SOGGA11 gives Fe13Si3 (Pm-3m) a density of states N(E) averaged over approximately E_F ± 0.4 eV of 1.060 states/eV per atom, a spin polarization around the Fermi energy of 28.31 % and a largest local spin magnetic moment μ_spin of 2.328 μ_B.